{"formula": "extra Si atom adsorbed on the terminating Si layer of MnP-type PdSi(001)", "case": "ideal cut, lowest-energy termination", "xc": "RPBE + transition-state theory with r2SCAN vibrations", "remark": "the same calculation in r2SCAN missed its lab check on pure metals' adatoms; its lowest form is Si vacancy plus 2 × Si adatom; a lower path may exist; a lower form of the defect may exist; may depend on the cell's size; this ideal face wouldn't be stable in equilibrium; an unusually large prefactor, for which the harmonic approximation is untested", "base-10 logarithm of the defect diffusion coefficient (cm²/s) across [010] at 300 °C": -9.2}
{"formula": "Si adatom on the WSi2(101) surface terminated by Si atoms (bulk space group C11b)", "case": "ideal cut, lowest-energy termination", "xc": "RPBE + transition-state theory with r2SCAN vibrations", "remark": "the same calculation in r2SCAN missed its lab check on pure metals' adatoms; this ideal face wouldn't be stable in equilibrium", "log10 D_defect (cm²/s) at 300 °C, ∥ [010]": -7.4}